Simulation summary

Formula; Case; Method; Remark; Result
amorphous SiO2 with 4.1 OH per nm²; "reaction O-[C3H9Si]* + Ru(EtCp)2 → O-Ru(EtCp)* + [C3H9Si]EtCp (Ru(EtCp)2 = bis(ethylcyclopentadienyl)ruthenium) at a full inhibitor layer of (diethylamino)trimethylsilane (bound by SiMe3(NEt2) + H* → SiC3H9* + C4H11N; 2.8 per nm²), 1.45 nm² cell"; HSE06-D3(BJ)//r2SCAN+rVV10; "not checked against measurements; a structure isn't fully relaxed; from a constrained structure, not a true saddle; one patch of a glass that a learned potential made; the slab has a lower form"; "energy of the transition state with respect to the separated reactants 2.27 eV; activation barrier from the adsorbed state 2.92 eV"
OH-terminated amorphous Al2O3 (7.2 OH nm⁻²); "reaction O-H* + Ru(EtCp)2 → O-Ru(EtCp)* + EtCpH (Ru(EtCp)2 = bis(ethylcyclopentadienyl)ruthenium) at a full inhibitor layer of bis(dimethylamino)dimethylsilane (bound by SiMe2(NMe2)2 + H* → SiC4H12N* + C2H7N; 1.8 per nm²), less one molecule per cell,, cell footprint 1.11 nm²"; r2SCAN+rVV10; "not checked against measurements; an unconfirmed saddle; one patch of a glass that a learned potential made; the slab has a lower form"; "energy of the transition state with respect to the separated reactants 0.79 eV; activation barrier from the adsorbed state 1.97 eV; TS energy on the inhibited surface relative to that on the uninhibited surface, each at its best site -0.07 eV"